r²SCAN gives Au₄BiGe₃Sr₂ [P4̄m2, No. 115] an average net Bader charge per Sr atom of 1.46 e, an average net Bader charge per Au atom of -0.82 e, an average net Bader charge per Ge atom of 0.07 e and an average net Bader charge per Bi atom of 0.17 e.
r²SCAN gives Ge₂InRh₅Y₂ [P4/mbm, No. 127] a 450 nm reflectance of 43 %, a 550 nm reflectance of 53 %, a 633 nm reflectance of 57 % and a 650 nm reflectance of 57 %.
r²SCAN predicts that Pt₅Ru [P4/mmm, No. 123] has an elastic constant C11 of 436 GPa, an elastic constant C12 of 190 GPa, an elastic constant C13 of 228 GPa, an elastic constant C33 of 381 GPa, an elastic constant C44 of 82.9 GPa and an elastic constant C66 of 83.3 GPa.
r²SCAN gives Au₂In₂Mg₅Rh [P4/mbm, No. 127] a mean atoms-in-molecules (AIM) basin volume for Mg of 6.7 Å3, a mean atoms-in-molecules (AIM) basin volume for Rh of 39.0 Å3, a mean atoms-in-molecules (AIM) basin volume for Au of 33.4 Å3 and a mean atoms-in-molecules (AIM) basin volume for In of 30.2 Å3.
r²SCAN + SOC gives CuIrSnTi [F4̄3m, No. 216] a r2SCAN-calculated gap including spin-orbit effects of 0.46 eV.
r²SCAN predicts that Cr₂Ni₉V [P4/mmm, No. 123] has an energy width ΔE of the hyperbolic window of 0.00 eV and an average interband ε₂ between 800 and 2500 nm of 57.
r²SCAN + SOC predicts that CoCu₂Sc₄Zn [R3̄m, No. 166] has a μ_orb of Co (spins ∥ c) of 0.044 μ_B and a m_orb(Co) for M ∥ a of 0.046 μ_B.
r²SCAN+rVV10 gives KYI4 [C2/m] a cell volume per atom of 43.6 Å³ per atom.